At the PBEsol level, a 2D sheet of ordered GeSe0.5S0.5 shows an ionization potential of 4.73 eV. At the HSE06@PBE level, the (110) face of KNaSe [F-43m, No. 216] (10.3 Å thick film) shows an ionization potential of 4.48 eV. At the PBEsol level, the (11-20) face of LiYNCl [R3m, No. 160] (7.0 Å thick film) shows an ionization potential of 3.71 eV. According to r²SCAN, the (11-20) face of wurtzite ZnS (3.8 Å thick film) has an ionization potential of 6.55 eV. In experiments on ZnS (phase not stated), the ionisation energy is 7.5 eV. According to PBEsol, the (010) face of SnGe5 [Imm2, No. 44] (hydrogen-terminated film, 6.2 Å thick) has an ionization potential of 4.33 eV. At the rev-vdW-DF2 level, a 2D sheet of SnO [Pmn2_1, No. 31] (1 layer thick) shows an ionization potential of 5.59 eV. In the lab, SnO (P4/nmm) shows an ionisation energy of 4.65 eV (film, p-type, measured in air, photoelectron spectroscopy in air). At the PBE+D3(BJ) level, a 2D sheet of 1T-SnSe2 [P-3m1, No. 164] (3-layer) shows an ionization potential of 5.91 eV. At the PBEsol level, the (11-20) face of NaGdSSe [R3m, No. 160] (8.1 Å thick film) shows an ionization potential of 4.80 eV. At the PBE+D3(BJ) level, a 2D sheet of InTe [R3m, No. 160] (2-layer) shows an ionization potential of 4.99 eV. At the PBEsol level, a 2D sheet of P shows an ionization potential of 6.18 eV. According to HSE06@PBE, a 2D sheet of BaBiS2F has an ionization potential of 5.79 eV. According to PBEsol, a neutral vacancy on the Se sublattice in a sheet of ordered AlTe0.25Se0.25S0.5 (32-atom simulation cell) (remark: doubtful) has an ionization potential of 5.27 eV. According to PBE, the (100) surface of β-Ga2O3 [C2/m] (6.0 Å film) has an ionization potential of 7.05 eV. At the HSEsol level, a 2D sheet of ZrTiSeSO4 (remark: doubtful) shows an ionization potential of 6.39 eV. According to PBEsol, the (11-20) surface of Mg2ZnS3 [P-3m1] (3.6 Å film) has an ionization potential of 5.49 eV. At the HSE06 level, a 2D sheet of alpha-GaGeTe (2-layer) shows an ionization potential of 4.96 eV.